Calculated properties

compound  space group  case  functional  remark  result
P in place of one Si atom in the top plane of the Si-terminated C54-TiSi2(111) surface  -  axes a < b < c  r2SCAN+rVV10 on rescaled rev-vdW-DF2 geometries  the same calculation in rev-vdW-DF2 missed its lab check on pure metals; the clean surface is partly reconstructed  reaction energy of P-for-Si substitution by PH3 gas, with 3/2 H2(g) and solid Si as by-products -0.82 eV; impurity segregation energy, E(this site) − E(same site type 4.4 Å deep) -0.32 eV
an isolated pair of neutral Ga and Bi atoms  -  lowest electronic state found  scalar-relativistic r2SCAN  -  HOMO energy at 0.8 Å -2.54 eV; HOMO energy at 0.9 Å -5.61 eV; HOMO energy at 1 Å -7.24 eV; HOMO energy at 1.1 Å -7.22 eV; HOMO energy at 1.2 Å -6.87 eV; HOMO energy at 1.3 Å -6.60 eV
one In atom on free-standing monolayer 1H-WSe2 with O in place of one Se of the upper face  -  where it lands from above  r2SCAN+rVV10  the spin state depends on the k-mesh  m_Hirshfeld(In) 0.00 μB; total spin magnetic moment 1 μB
tetragonal MoSi2 (molybdenum disilicide)  I4/mmm  off-center O on the Mo site  DFT (r2SCAN)  -  ΔV_rel, 225-site supercell 1.2 Å^3; minimum interatomic distance between the defect atom and Si 1.69 Å; Δr(O), displacement of the defect atom from the site centre 1.27 Å; net atomic charge of the O defect atom from Bader analysis -1.75 e
β-Si3N4(0001) with 6.0 NH2/nm² and 6.0 NH/nm²  -  band of the N-H stretch of hydrogen-bonded NH2 bonded to Mo and Si (one mode per cell) at the reacting site after the step Mo(CO)6 → Mo(CO)5* + CO, A_cell = 1.5 nm²  r2SCAN+rVV10  not checked against measurements; the product may have lower forms  IR intensity per cell from the dynamic dipole normal to the surface 36 km/mol
neutral Ne atom interacting with a neutral Tc atom in vacuum  -  lowest state found, E(AB) − E(A) − E(B)  scalar-relativistic LDA  not checked against measurements  energy relative to the separated atoms at R = 0.5 Å 861.4 eV; energy relative to the separated atoms at R = 0.6 Å 468.8 eV; energy relative to the separated atoms at R = 0.7 Å 265.4 eV; energy relative to the separated atoms at R = 0.8 Å 159.6 eV; energy relative to the separated atoms at R = 0.9 Å 101.1 eV; energy relative to the separated atoms at R = 1 Å 65.75 eV
amorphous SiO2 with 4.1 OH per nm²  -  band of the symmetric C-H stretch of CH2 bonded to C and N (2 modes per cell) at the reacting site after the step O-H* + Hf(NEtMe)4 → O-Hf(NEtMe)3* + HNEtMe, 1.5 nm² cell  rev-vdW-DF2  not checked against measurements; one small patch, and a learned potential made the glass; the product may have lower forms  IR intensity per cell from the dynamic dipole normal to the surface 0.1 km/mol
reaction Pt(MeCp)(CH3)3(g) + SiH2Cl2(g) → PtSi(s) + cyclo[C(CH2)CHCHCHCH](g) + 3/2 C2H4(g) + 2 H2(g) + 2 HCl(g)  -  -  rev-vdW-DF2  this method missed its lab check, putting depositions too far uphill  electronic energy of reaction 1.67 eV; ΔG at 200 °C with each gas at 1 bar -1.54 eV; ΔG at 300 °C with each gas at 1 bar -2.11 eV; ΔG at 400 °C with each gas at 1 bar -2.67 eV
amorphous InGaZnO4 with 6.9 OH groups/nm²  -  C atom (in C2H5Zn; bonded to 3 H and C) of the adsorbed product of the step O-H* + ZnEt2 → O-ZnEt* + C2H6, adsorbate coverage of 0.86 per nm²  PBEsol ΔSCF on r2SCAN+rVV10 geometries  its lab check passed, but had no case like this; one small patch, and a learned potential made the glass; the surface is metastable, as it has a lower form; the product may have lower forms  carbon 1s ionisation energy referred to the adsorbate-free surface's vacuum level after calibration against a single measured line 289.38 eV
Co4SnSb12  Im-3  r2SCAN structure  DFT (r2SCAN)  -  ballistic conductance per unit area across the (001) plane 0.256 ×10¹⁵ S/m²; ballistic conductance per unit area across the (110) plane 0.279 ×10¹⁵ S/m²; ballistic conductance per unit area across the (111) plane 0.288 ×10¹⁵ S/m²
amorphous In-Ga-Zn-O (In:Ga:Zn = 1:3:6)  -  O atom (bonded to 1 Ga and 3 Zn; 3.61 Å from the defect) at an O vacancy (charge 0; the missing O was bonded to 1 Ga and 3 Zn; nearest metals Zn at 2.1 Å, Zn at 2.1 Å, Zn at 2.5 Å, Ga at 2.6 Å and Ga at 3.1 Å)  LAK on r2SCAN geometries  such values missed their lab check; a learned potential made the glass  ¹⁷O QCC (C_Q) 2.62 MHz
elementary step Al(Me-amd)Cl2* → AlCl2* + Me-amd* on the Al/Sc-terminated Al3Sc (111) facet  -  Me-amd: N,N'-dimethylacetamidinate  harmonic transition-state theory on r2SCAN+rVV10//rev-vdW-DF2  the same calculation in rev-vdW-DF2 missed its lab check on barriers; a pose with a barely broken bond is lower  lg(k_fwd/s⁻¹) at 200 °C 7.8; lg(k_fwd/s⁻¹) at 300 °C 8.6; lg(k_fwd/s⁻¹) at 400 °C 9.1